First-principles data

Calculations on CsGdCdSe3 [Cmcm] with PBEsol yield a computed bandgap energy of 1.3 eV. Experiment gives it a band gap of 2.54 eV (single crystal, (001) face).
Calculations on BaBi₂ [C2/m] with r2SCAN yield a computed bandgap energy of 0.0 eV.
With MS-PBEl, we obtain for Ir₂PtGa₃ [P4/mmm] (remark: doubtful: the cell isn't fully relaxed) a computed bandgap energy of 0.0 eV.
With HSE06, we obtain for NaCrHfTe₄ [Cm] (AFM stacking of FM (001) layers) a computed bandgap energy of 0.6 eV.